Simulation summary

ordered Ge0.7Si0.3 [Cm], neutral interstitial Li atom, 30-atom cell | PBEsol | theoretical widest gap near the Fermi level 0.398 eV | theoretical gap between filled and empty levels 0.000 eV
ordered Ge1.5Si1.5N4 [P31c], substitutional Sb on the Ge site, 1 in 6 | r2SCAN | lattice constant c 5.864 Å | mean distance from the doped site to its 4 nearest neighbours 2.035 Å | change in volume per atom 2.984 %
BaSnHf2O6 [Pmm2], substitutional F on the O site (4-fold site), 8.33% F | PBEsol | theoretical widest gap near the Fermi level 2.987 eV | theoretical gap between filled and empty levels 0.000 eV
Li2VO2F [C2/m], (1 1 0) slab, 7.9 Å film | HSE06 | ionization potential 3.81 eV
ZnWO4 [C2/c], isolated sheet, 1 layer | HSE06@PBE | theoretical smallest direct gap 5.509 eV
CdBe4SSe4 [Imm2], neutral Be vacancy (next to 4 Se), 30-atom cell | PBE+D3(BJ) (remark: doubtful: the moment doesn't fit the electron count, so bands are partly filled on this k-mesh) | net spin moment of the cell 0.522 μB | largest spin moment on one atom 0.115 μB
ordered Si0.125Ge0.875 [P3m1], substitutional As on the Ge site (site 6 of 7), 1 in 63 | PBEsol | lattice constant a 3.991 Å | lattice constant c 13.03 Å | mean distance from the doped site to its 4 nearest neighbours 2.482 Å | change in volume per atom 0.365 %
FeNi2Pt [P4/mmm] | PBEsol | net magnetic moment 1.20 μB per atom